DFT results

optB88-vdW predicts that a slab model of the (010) surface of Ca2PtP (around 9 Å in thickness, indices relative to the ordered structure's axes) has a density of electronic states g(E) within roughly 0.2 eV on either side of the Fermi level of 0.530 states/eV per atom.
r2SCAN+rVV10 gives an Y atom occupying a Sn lattice site (YSn) in MnSn2 [I4/mcm] (1 out of 16) a density of electronic states g(E) within roughly 0.4 eV on either side of the Fermi level of 0.579 states/eV per atom, a spin polarization near the Fermi level of -30.70 %, a total spin moment m_s of the cell of 27 Bohr magnetons and a maximum spin magnetic moment on a single atom of 3.751 Bohr magnetons.
BEEF-vdW predicts that the (110) surface of NbNi [P4/mmm] (13.4 Å film) has a surface energy σ of 2.27 J/m².
r2SCAN meta-GGA gives the (101) surface of Fe2Al [I4/mmm] (13.6 Å film) a density of electronic states g(E) within roughly 0.2 eV on either side of the Fermi level of 0.538 states/eV per atom, a spin polarization near the Fermi level of -33.05 % and a maximum spin magnetic moment on a single atom of 2.946 Bohr magnetons.
GGA-PBEsol gives Cd substituting for Ga in Sc3GaCN [P-3m1] (1 in 6) a density of electronic states g(E) within roughly 0.4 eV on either side of the Fermi level of 0.583 states/eV per atom.
r2SCAN meta-GGA predicts that Cu4SnSiSe2Te4 [Cm] has an average distance d_avg from Si to the 4 nearest atoms of 2.455 Å and an average distance d_avg from Sn to the 4 nearest atoms of 2.724 Å.
HISS gives a slab model of the (110) surface of Ru3PtGeSi3 (approximately 11 Å thick, with Ga on the outermost Si sites) a density of electronic states g(E) within roughly 0.2 eV on either side of the Fermi level of 0.240 states/eV per atom.
EAM (force field) predicts that Ta2MoPd [P4/mmm] has a K_0 of 214 GPa.
r2SCAN meta-GGA predicts that a neutral vacancy on the Pt sublattice (VPt) (site 2 of 4) in Nb2CrPt9 [P4/mmm] (supercell of 24 atoms) has a density of electronic states g(E) within roughly 0.4 eV on either side of the Fermi level of 0.543 states/eV per atom, a spin polarization near the Fermi level of 30.58 %, a total spin moment m_s of the cell of 8.312 Bohr magnetons and a maximum spin magnetic moment on a single atom of 3.676 Bohr magnetons.
r2SCAN+D3(BJ)+SOC gives MoSSe [R3m] an average electron effective mass of 0.64 m₀.
r2SCAN+SOC predicts that a Si atom occupying a Ga lattice site (SiGa) (site 3 of 4) in Ga4AlN2P3 [R3m] (1 out of 12) (remark: doubtful: it includes the strain energy of another functional's geometry) has an energy of substitution of 0.57 eV.
MACE-MPA-0 (machine-learned potential) predicts that a (1 0 0)-oriented rutile RuO2 surface (6.7 Å thick) has a surface energy σ of 1.33 J/m².